When an O atom (bonded to 1 In, 1 Ga and 2 Zn; to 1 In, 1 Ga and 1 Zn without the defect; 2.77 Å from the defect) at an O vacancy holding two H (charge +2; as one H on metal and a hydroxyl; the missing O was bonded to 1 In and 3 Zn; nearest metals Zn at 1.9 Å, Zn at 2.0 Å, Zn at 2.4 Å, In at 2.6 Å and Ga at 3.1 Å) in amorphous In-Ga-Zn oxide (In:Ga:Zn = 1:1:4) is calculated with LAK on r²SCAN geometries (remark: such values missed their lab check; a learned potential made the glass), the C_Q (e²qQ/h) of ¹⁷O is -2.62 MHz. When an O atom (bonded to 2 In and 2 Zn at 1.97 to 2.25 Å) in amorphous In-Zn-O with In:Zn = 1:5 (defect-free, quenched sample 2) is calculated with r²SCAN with semicore states (remark: such values missed their lab check; a learned potential made the glass), the C_Q (e²qQ/h) of ¹⁷O is 1.61 MHz. When an O atom (bonded to 3 In at 2.05 to 2.17 Å) in melt-quenched amorphous InGaZnO4 (quench rate 3 K/ps) (defect-free, quenched sample 1) is calculated with HSE06 on r²SCAN geometries (remark: such values missed their lab check; a learned potential made the glass), the C_Q (e²qQ/h) of ¹⁷O is 5.03 MHz. When an O atom (bonded to 2 In and 2 Zn; 2.74 Å from the defect) at interstitial H (charge -1; as H on metal; nearest metals Zn at 1.6 Å, Zn at 1.7 Å, In at 2.9 Å, In at 3.1 Å and Zn at 3.3 Å) in amorphous In-Ga-Zn oxide (In:Ga:Zn = 2:1:3) is calculated with r2SCAN meta-GGA (remark: such values missed their lab check; a learned potential made the glass; usually not the lowest form at this charge), the C_Q (e²qQ/h) of ¹⁷O is 2.36 MHz and the quadrupolar asymmetry parameter η_Q is 0.49. When an O atom (neighbours Ga at 1.90 Å (which has 4 O), In at 2.06 Å (4 O), In at 2.14 Å (6 O); 2.94 Å from the defect) at an O vacancy holding one H (charge +1; as H on metal; the missing O was bonded to 1 In, 1 Ga and 1 Zn; nearest metals Ga at 1.8 Å, In at 2.3 Å, Zn at 2.6 Å, Ga at 3.3 Å and Zn at 3.5 Å) in amorphous mixed oxide of indium, gallium and zinc in the atomic proportions 2:1:1 is calculated with r2SCAN meta-GGA (remark: such values missed their lab check; a learned potential made the glass), the C_Q (e²qQ/h) of ¹⁷O is 5.01 MHz and the quadrupolar asymmetry parameter η_Q is 0.68. When an O atom (bonded to 2 Ga and 1 Zn; to 2 Ga without the defect; 3.43 Å from the defect) at an O vacancy holding two H (charge 0; as two H on metals; the missing O was bonded to 2 Ga and 1 Zn; nearest metals Ga at 1.8 Å, Zn at 2.0 Å, Zn at 2.5 Å, Zn at 2.6 Å and Zn at 3.5 Å) in amorphous Ga-Zn-O with Ga:Zn = 1:2 is calculated with HSE06 on r²SCAN geometries (remark: such values missed their lab check; a learned potential made the glass; includes a lasting rearrangement of the glass), the C_Q (e²qQ/h) of ¹⁷O is 5.21 MHz. When an O atom (bonded to 1 In and 2 Ga; to 2 In and 2 Ga without the defect; 2.27 Å from the defect) at an O vacancy (charge +2; the missing O was bonded to 1 In and 2 Ga; nearest metals Ga at 1.8 Å, In at 2.3 Å, Ga at 2.7 Å, Ga at 2.8 Å and In at 3.2 Å) in amorphous In-Ga-O with In:Ga = 1:1 is calculated with LAK on r²SCAN geometries (remark: such values missed their lab check; a learned potential made the glass; includes a lasting rearrangement of the glass), the C_Q (e²qQ/h) of ¹⁷O is -3.35 MHz. We ran HSE06 on r²SCAN geometries on an O atom (bonded to 2 In and 1 Zn; 3.19 Å from the defect) at interstitial H (charge +1; as a hydroxyl; nearest metals Ga at 2.4 Å, In at 2.6 Å, In at 2.6 Å, Zn at 2.7 Å and Zn at 2.9 Å) in amorphous mixed oxide of indium, gallium and zinc in the atomic proportions 1:3:6 (remark: such values missed their lab check; a learned potential made the glass) and found that its C_Q (e²qQ/h) of ¹⁷O is 5.02 MHz.